{"compound": "Zn3RhNi2Zr3", "space_group": "P-62m", "method": "r2SCAN", "states at the Fermi level [per eV per atom]": 0.67}
{"compound": "Sn2IrSc8", "space_group": "C2/m", "method": "r2SCAN", "calculated band gap [eV]": 0.0}
{"compound": "Ti3N2", "space_group": "P-3m1", "method": "r2SCAN", "permittivity at 633 nm (ε1)": -4.8, "permittivity at 633 nm (ε2)": 25}
{"compound": "Ni2LaCaP2", "space_group": "P-3m1", "method": "r2SCAN", "wavelength (dip in reflectance) [nm]": 470, "reflectance (dip in reflectance) [%]": 29}